First-principles data

crystal	space group	system	method	result	observed
GaAlPSb	P4̄m2	at 1.5 GPa	PET-MAD-S 1.6+D3(BJ) (machine-learned potential)	volume 23.6 Å³ per atom	-
Zr₂N₂Se	P6₃/mmc	at 4 GPa	HISS	calculated smallest direct gap 2.991 eV	-
KRbLi2ZrTe4	P2	-	SevenNet-l3i5 (machine-learned potential)	formation energy -1.02 eV per atom	-
HfTiVN3	Imm2	-	PET-OMat-S (machine-learned potential)	lowest optical phonon at the zone centre (negative if imaginary) 124.3 cm⁻¹	-
RbCsAu₄P₂	I4̄m2	-	r2SCAN	lowest optical phonon at the zone centre (negative if imaginary) 22.84 cm⁻¹; mean electronic relative permittivity 7.936; long-wavelength refractive index (mean over directions) 2.817	-
33R-SiC	R3m	+1.5% biaxial strain in the (0001) plane	SG4	energy relative to the unstrained cell 8.367 meV/atom; mean in-plane stress, positive in tension 8.540 GPa	-
ScCu2O4	I41/a	-	r2SCAN	formation energy -1.82 eV per atom	-
Mg2CdZnSe4	P-4m2	-2% biaxial strain in the (110) plane	PBEsol	calculated band gap 1.53 eV	-
Rb2KTlI4	P2/m	+2.4% uniaxial strain along [100]	LAK	calculated band gap 3.90 eV	-
Li₂SrTiO₄	I4̄2m	-	BEEF-vdW	calculated smallest direct gap 4.689 eV	-
Cs2N3I	P4/mbm	on the lattice of Rb2N3I	r2SCAN	calculated band gap 4.38 eV	-
LaRu₂GeSi	I4mm	-	r2SCAN	calculated band gap 0.00 eV	-
CsScS₂O₈	P3̄m1	-	PBEsol	formation energy -2.15 eV per atom	CsScS2O8 (trigonal, anhydrous alum type, P321): formation enthalpy = -619.4 kcal/mol, or -2.238 eV/atom (298 K, solution calorimetry)
ordered Ru₂Ge₀.₅Si₀.₅	P4/mmm	-	r2SCAN	formation energy 0.05 eV per atom	-
Ta3AuZn2	P4/mmm	on the lattice of Ta3CuZn2	HSE06	lowest optical phonon at the zone centre (negative if imaginary) 80.35 cm⁻¹	-
HfNb₂Pt	P4₂/mmc	on the lattice of TiNb2Pt	MS1	calculated band gap 0.00 eV	-